Simulation summary

formula, symmetry, case, theory, remark, result
HfO2, Pca21, "interstitial Li, in the lowest form on its migration path", DFT-HSE06, not checked against measurements, "charge-state +1 relaxation volume, Fermi level pinned to the valence band edge 4.9 Å³; relaxation volume in charge state +1 with the Fermi level at the conduction band minimum 6.3 Å³"
4H-SiC, P63mc, "Se on C's site, in its lowest form at each charge", DFT-r2SCAN, not checked against measurements, "charge-state +2 relaxation volume, Fermi level pinned to the valence band edge 13.5 Å³; relaxation volume in charge state +2 with the Fermi level at the conduction band minimum 14.2 Å³; gradient of formation energy against tensile biaxial strain, (001) plane, charge +2, p-type limit (EF at VBM) -423 meV/%; dE_f/dε (uniaxial stress ∥ [100], tensile ε > 0, q = +2, EF = E_VBM) -169 meV/%"